Computed values

crystal, symmetry, system, functional, remark, E_surf [J/m^2]
NbV2Ga, "P42/mmc, no. 131", (211) face, DFT-r2SCAN, -, 2.10
MnBe2, Fd-3m, (211) surface, DFT-r2SCAN, -, 2.73
NaSrP, "P4/nmm, no. 129", (211) face, DFT-r2SCAN, -, 0.62
Mn5Ge3C, "P63/mcm, no. 193", (11-22) face, DFT-r2SCAN, -, 1.06
AgSbTe, Pnma, (010) surface, r2SCAN+rVV10, perhaps lowered by a distortion, 0.42
Hf4MnCo3, "Im-3m, no. 229", (211) face, r2SCAN+rVV10, -, 2.66
manganese mononitride (MnN), "F-43m, no. 216", (111) face, DFT-r2SCAN, -, 1.23
NbCr4C3, "R-3m, no. 166", (0001) face, DFT-r2SCAN, -, 1.76
BiSb, C2/m, (401) surface, r2SCAN+D4, -, 0.36
La3Pt2Au3Bi, "P-62m, no. 189", (10-10) face, DFT-PBEsol, -, 0.91
LiNbRu2, "Fm-3m, no. 225", (210) face, DFT-r2SCAN, -, 2.29
LuFe3, "R-3m, no. 166", (01-12) face, DFT-r2SCAN, -, 1.88
La6Cr6O17, "C2, no. 5", (310) face, r2SCAN+U, -, 1.44
CaIn, Pm-3m, (110) surface, DFT-r2SCAN, -, 0.69
CdBr2Cl3, "P-1, no. 2", (010) face, r2SCAN+rVV10, may be polar, 0.15
alpha-molybdenum disilicide, -, (101) face, DFT-PBEsol, -, 2.51
Gd3Y13O23, "P1, no. 1", (1-31) face, DFT-r2SCAN, -, 1.01
orthorhombic lanthanum yttrium oxide, "Pnma, no. 62", (121) face, DFT-r2SCAN, -, 1.13
LiCa2NiN2, "P42/mnm, no. 136", (111) face, DFT-r2SCAN, -, 1.06
Pd2HgPb, Fm-3m, (110) surface, r2SCAN+rVV10, -, 0.94
Fe7Si, "Pm-3, no. 200", (312) face, DFT-r2SCAN, -, 2.15
ScZr2O3, "P-62m, no. 189", (11-20) face, DFT-r2SCAN, -, 1.45
Zr5Ga2Sb2, Cmce, (100) surface, DFT-r2SCAN, -, 0.87
TaOI2Br, Cm, (001) surface, r2SCAN+rVV10, -, 0.12
CsTi3Bi3, "Immm, no. 71", (011) face, DFT-r2SCAN, perhaps lowered by a distortion, 0.28
PtAs2O6, "P-31m, no. 162", (2-1-11) face, DFT-r2SCAN, -, 0.52
RbK2LiGe3Si, "P212121, no. 19", (011) face, DFT-r2SCAN, perhaps lowered by a distortion, 0.35
CdCr3S4, "Pmn21, no. 31", (110) face, DFT-r2SCAN, -, 0.50
HfNbMn4, "P63mc, no. 186", (11-20) face, DFT-r2SCAN, -, 2.19
NaHgP, "P63/mmc, no. 194", (11-24) face, DFT-r2SCAN, -, 0.41
cubic perovskite calcium titanate, -, (211) face, DFT-r2SCAN, perhaps lowered by a distortion, 1.10
Na2Mg3Pb2, "Ibam, no. 72", (211) face, DFT-r2SCAN, -, 0.45